## monoclinic TcO<sub>2</sub>, (010) slab, 4.8 Å film
PBEsol results
average DOS within approximately ±0.2 eV of the Fermi level: 0.479 states/eV per atom

## tetragonal ZrMoTe<sub>8</sub> (space group P422, No. 89), (100) slab, 12.9 Å film
PBE results
average DOS within approximately ±0.2 eV of the Fermi level: 0.649 states/eV per atom

## monoclinic NiCu<sub>6</sub> (space group C2/m, No. 12), (100) slab, 4.2 Å film
MS2 results
remark: doubtful: the k-mesh, or the interpolation on it, may be too coarse
average DOS within approximately ±0.2 eV of the Fermi level: 0.483 states/eV per atom

## hexagonal ScAuGe (space group P6<sub>3</sub>mc, No. 186), (10-10) slab, 11.2 Å film
PBEsol results
average DOS within approximately ±0.2 eV of the Fermi level: 0.514 states/eV per atom

## AlB2-type CaGa<sub>2</sub>, (11-20) slab, 8.6 Å film
PBE results
average DOS within approximately ±0.2 eV of the Fermi level: 0.819 states/eV per atom

## monoclinic PdAuSn<sub>6</sub>Bi<sub>2</sub> (space group P2, No. 3)
LDA results
remark: doubtful
average DOS within approximately ±0.2 eV of the Fermi level: 0.383 states/eV per atom

## tetragonal ScMo<sub>2</sub>Ga<sub>4</sub> (space group I4/mmm, No. 139), (101) slab, 8.2 Å film
PBE results
average DOS within approximately ±0.2 eV of the Fermi level: 0.541 states/eV per atom

## rhombohedral Sn<sub>2</sub>Si<sub>3</sub>C<sub>4</sub>Ge (space group R3m, No. 160)
PBEsol results
average DOS within approximately ±0.2 eV of the Fermi level: 0.112 states/eV per atom

## C49 TiSi<sub>2</sub> (space group Cmcm, No. 63), (001) slab, 8.9 Å film
PBEsol results
remark: doubtful
average DOS within approximately ±0.2 eV of the Fermi level: 0.354 states/eV per atom

## orthorhombic Nb<sub>2</sub>MoSi<sub>6</sub> (space group C222, No. 21), (001) slab, 6.5 Å film
r2SCAN results
average DOS within approximately ±0.2 eV of the Fermi level: 0.881 states/eV per atom

## AgIn<sub>2</sub>, thin film exposing the (101) face, about 9 Å thick
revPBE+SOC results
remark: doubtful
average DOS within approximately ±0.2 eV of the Fermi level: 0.389 states/eV per atom

## Ni3Sn (space group Pmmn), (100) surface, 8.4 Å film
r2SCAN results
remark: doubtful
average DOS within approximately ±0.2 eV of the Fermi level: 0.934 states/eV per atom

## AuBi2 (space group Fm-3m), (111) surface, 8.2 Å film
PBE results
average DOS within approximately ±0.2 eV of the Fermi level: 0.454 states/eV per atom

## CsCl-type LiPb, (110) slab, 7.6 Å film
PBEsol results
remark: doubtful
average DOS within approximately ±0.2 eV of the Fermi level: 0.365 states/eV per atom

## AlWMo (space group I4mm), (100) surface, 6.5 Å film
optB88-vdW results
average DOS within approximately ±0.2 eV of the Fermi level: 0.739 states/eV per atom

## orthorhombic TiTaSi<sub>4</sub> (space group F222, No. 22), (110) slab, 8.3 Å film
optB88-vdW results
average DOS within approximately ±0.2 eV of the Fermi level: 0.538 states/eV per atom

## RuPtAuCu (space group Pmm2), (110) surface, 6.7 Å film
PBE results
average DOS within approximately ±0.2 eV of the Fermi level: 1.155 states/eV per atom
spin polarisation near the Fermi level: -1.86 %
max. atomic spin moment m<sub>s</sub>: 0.770 μ_B

## cubic PdSe<sub>2</sub> (space group Pa-3, No. 205), (100) slab, 6.3 Å film
PBEsol results
average DOS within approximately ±0.2 eV of the Fermi level: 0.249 states/eV per atom

## WTiC2 (space group P-6m2), (11-20) surface, 3.6 Å film
r2SCAN results
remark: doubtful: the k-mesh, or the interpolation on it, may be too coarse
average DOS within approximately ±0.2 eV of the Fermi level: 0.601 states/eV per atom

## Pt2Ga3, (0001) film, about 10 Å thick, with In for the outermost Ga
r2SCAN results
average DOS within approximately ±0.2 eV of the Fermi level: 0.316 states/eV per atom

## rock-salt ScC (space group Fm-3m, No. 225), (001) slab, 13.9 Å film
r2SCAN results
average DOS within approximately ±0.2 eV of the Fermi level: 0.757 states/eV per atom

## tetragonal FePdNi<sub>2</sub> (space group I4/mmm, No. 139), (100) slab, 5.4 Å film
PBEsol results
average DOS within approximately ±0.2 eV of the Fermi level: 1.132 states/eV per atom
spin polarisation near the Fermi level: -71.97 %
max. atomic spin moment m<sub>s</sub>: 3.099 μ_B

## Al<sub>3</sub>Ag, thin film exposing the (111) face, about 9 Å thick, with Sn for the outermost Ag
PBE results
remark: doubtful
average DOS within approximately ±0.2 eV of the Fermi level: 0.543 states/eV per atom

## orthorhombic PtPdGe<sub>2</sub> (space group Pmc2<sub>1</sub>, No. 26), (010) slab, 12.5 Å film
WC results
average DOS within approximately ±0.2 eV of the Fermi level: 0.495 states/eV per atom